hillite Ca2Zn(PO4)2·2H2O
functional: HSE06
calculated min. direct gap: 7.18 eV
calculated SOC-corrected band gap: 6.85 eV

Ti2MnAg in No. 123
functional: r²SCAN
distance between the nearest titanium and manganese atoms: 2.53 Å
distance between the nearest titanium and silver atoms: 2.92 Å

Be2InO2(PO4) in C2/c
functional: r²SCAN
unsigned quadrupole coupling constant (QCC) of In: 192 MHz
highest-frequency In NQR line: 30.0 MHz
P-site V_zz: -3.57 ×10²¹ V/m²
EFG asymmetry parameter η at the P site: 0.79

RbTl2CrBr6 in No. 148
functional: HSE06
calculated min. direct gap: 2.86 eV
calculated SOC-corrected band gap: 2.64 eV

Sr2CuZn6Al in No. 166
functional: r²SCAN
intensity reflection coefficient at 450 nm: 62 %
intensity reflection coefficient at 550 nm: 65 %
intensity reflection coefficient at 633 nm: 64 %
intensity reflection coefficient at 650 nm: 64 %

Rb2BaIrO5 in No. 71
functional: r²SCAN
cell volume per atom: 17 Å3/atom

LaPd2Ag3 in No. 191
functional: r²SCAN
intensity reflection coefficient at 450 nm: 51 %
intensity reflection coefficient at 550 nm: 49 %
intensity reflection coefficient at 633 nm: 54 %
intensity reflection coefficient at 650 nm: 56 %

La2CoGaBi in No. 123
functional: r2SCAN+rVV10
unsigned quadrupole coupling constant (QCC) of Co: 145 MHz
highest-frequency Co NQR line: 31.2 MHz
Ga-site V_zz: -26.0 ×10²¹ V/m²
EFG asymmetry parameter η at the Ga site: 0.00
unsigned quadrupole coupling constant (QCC) of Ga: 108 MHz
highest-frequency Ga NQR line: 53.8 MHz